First-principles data

aqueous cleavage of the Si-O bond of Si(OPO(OH)2)(OSiH3)2-OSiH3 (a cluster model of SiO2) by H3PO4, 3 additional explicit water molecules, 1 M etchant, associative mechanism by PBE0-D3(BJ)/SMD//B3LYP-D4 (remark: this method missed its lab check; the change with temperature is unreliable) -> log10 of the Eyring rate per bond in s⁻¹ (80 °C, 1 mol/L of etchant) 5.5, log10 of the Eyring rate per bond in s⁻¹ (160 °C, 1 mol/L of etchant) 5.3
aqueous cleavage of the Si-O bond of Si(CH=CH2)(OH)2-OSiH3 (a cluster model of a low-k film or a silane's monolayer) by water, in neat water with 3 additional explicit waters, associative route by ωB97M-V/C-PCM//B3LYP-D4 (remark: this method missed its lab check; the change with temperature is unreliable) -> log10 of the Eyring rate per bond in s⁻¹ (80 °C, in pure water) -4.2, log10 of the Eyring rate per bond in s⁻¹ (160 °C, in pure water) -2.9
the aqueous oxidation of the Si-Si bond of SiH2-Si on an edge of a ten-atom cage cut from silicon and capped with H, as on a (100) face (a cluster model of silicon) by H2O2, 3 further explicit waters, etchant at 1 mol/L, multistep oxidation by r2SCAN-D4/SMD//B3LYP-D4 (remark: this method missed its lab check; the change with temperature is unreliable; a lower path may exist) -> log10 of the Eyring rate per bond in s⁻¹ (80 °C, 1 mol/L of etchant) -3.8
cleavage of the Ge–Si bond by aqueous F⁻ in the Ge(SiH₃)₂F-SiH₃ cluster model of SiGe, adduct-free direct pathway, 1 M etchant, 3 added explicit waters by ωB97M-V/C-PCM//B3LYP-D4 (remark: this method missed its lab check; the change with temperature is unreliable; ωB97M-V's barriers for Ge and SiGe are far above those from measured etch rates) -> log10 of the Eyring rate per bond in s⁻¹ (80 °C, 1 mol/L of etchant) -9.2
aqueous cleavage of the Si-H bond of Si(BH3⁻)(SiH3)(OH)-H (a cluster model of silicon with boron) by water, adduct-free direct route in pure H₂O, 3 explicit waters in addition to the reactants by DLPNO-CCSD(T)/CBS//B3LYP-D4 plus ωB97M-V/SMD solvation (remark: this method missed its lab check; the change with temperature is unreliable) -> log10 of the Eyring rate per bond in s⁻¹ (80 °C, in pure water) -12.8, log10 of the Eyring rate per bond in s⁻¹ (160 °C, in pure water) -9.7
aqueous cleavage of the Si-O bond of Si(C2H5)(OH)2-OSiH3 (a cluster model of a low-k film or a silane's monolayer) by HF2⁻, 3 additional explicit water molecules, 1 M etchant, associative mechanism by r2SCAN-D4/SMD//B3LYP-D4 (remark: this method missed its lab check; the change with temperature is unreliable; a lower path may exist) -> log10 of the Eyring rate per bond in s⁻¹ (80 °C, 1 mol/L of etchant) 2.8
the aqueous cleavage of the B-O bond of B(OH)2-OSi(OH)3 (a cluster model of borosilicate glass) by water (helped by ethylenediamine), 3 further explicit waters, etchant at 1 mol/L, associative path by ωB97M-V/C-PCM//B3LYP-D4 (remark: this method missed its lab check; the change with temperature is unreliable) -> log10 of the Eyring rate per bond in s⁻¹ (80 °C, 1 mol/L of etchant) 5.4
Si–Ge oxidation reaction between HO₂⁻ and the SiH₂(GeH₃)–GeH₃ molecular cluster model of SiGe in aqueous solution, microsolvated by 3 additional H2O, c(etchant) = 1 mol/L, oxidation in multiple steps by ωB97M-V/C-PCM//B3LYP-D4 (remark: this method missed its lab check; the change with temperature is unreliable; ωB97M-V's barriers for Ge and SiGe are far above those from measured etch rates) -> log10 of the Eyring rate per bond in s⁻¹ (80 °C, 1 mol/L of etchant) 4.3